crystal	symmetry	system	functional	remark	result
amorphous InGaZnO4 cooled from the melt at 3 K/ps	-	Ga atom (bonded to 4 O; 3.03 Å from the defect) at interstitial H (charge +1; as a hydroxyl; nearest metals Ga at 2.3 Å, Ga at 2.4 Å, In at 2.6 Å, Ga at 3.0 Å and Ga at 3.0 Å)	LAK on r²SCAN geometries	such values missed their lab check; a learned potential made the glass	NQCC C_Q for Ga-71 -11.8 MHz
zinc-blende GaAs	F-43m	Pd on Ga's site, charge -1, no free-carrier scattering, 1e20 defects/cm³	r²SCAN + T-matrix and Boltzmann transport	this method missed its lab check on dopants that give free carriers; the defect's scattering is probably a little low; rough, as its electronic state depends on the k-points; rough, as an atom is too loosely held to be harmonic; sensitive to a small gap between the defect's levels	average phonon-defect scattering rate at 0.5 THz 0.17 ns⁻¹; average phonon-defect scattering rate at 1 THz 110 ns⁻¹; average phonon-defect scattering rate at 1.5 THz 48 ns⁻¹; average phonon-defect scattering rate at 2 THz 76 ns⁻¹; average phonon-defect scattering rate at 3 THz 56 ns⁻¹; average phonon-defect scattering rate at 4 THz 15 ns⁻¹
*AlH → *Al + *H on the mixed Al/Co-terminated CoAl(110) surface	-	-	harmonic transition-state theory on r²SCAN+rVV10//rev-vdW-DF2	the same calculation in rev-vdW-DF2 missed its lab check on barriers; the slab's lower magnetic state isn't used	log10 of the rate constant of the forward reaction in s⁻¹ at 200 °C 11.8; log10 of the rate constant of the forward reaction in s⁻¹ at 300 °C 12.0; log10 of the rate constant of the forward reaction in s⁻¹ at 400 °C 12.2; 300 °C reverse rate constant per site at unit coverages, log10(k/s⁻¹) 9.8
cubic magnesia (MgO)	Fm-3m	lattice O atom given an initial recoil energy, PKA coordinated by 6 Mg, 184-atom supercell, 0 K, recoil direction [-0.38 0.53 1], 33° from the direction to a bonded neighbor, impact parameter 1.1 Å with the Mg atom 1.8 Å ahead	r²SCAN molecular dynamics	this method missed its lab check in oxides; from the kinematics of one head-on collision with a free atom	lowest H ion impact energy that can deliver the threshold recoil for any residual damage 153 eV; lowest He ion impact energy that can deliver the threshold recoil for any residual damage 53.4 eV; lowest B ion impact energy that can deliver the threshold recoil for any residual damage 35.5 eV; lowest F ion impact energy that can deliver the threshold recoil for any residual damage 34.5 eV; lowest Ar ion impact energy that can deliver the threshold recoil for any residual damage 41.9 eV; lowest As ion impact energy that can deliver the threshold recoil for any residual damage 59.0 eV